DFT results

With revTPSS, we obtain for CSi5 in C2/m (remark: doubtful: it includes the strain energy of another functional's geometry) an E_f of 0.1 eV/atom.

Calculations on AuCu2Pd5 in I4/mmm with WC (remark: doubtful: it includes the strain energy of another functional's geometry) yield an E_f of 0.0 eV/atom.

With AM05, we obtain for AlAs5GaIn2Sb in Cm an E_f of -0.1 eV/atom.

With DFT-LDA, we obtain for AlCu2Rh in I4/mmm an E_f of -0.3 eV/atom.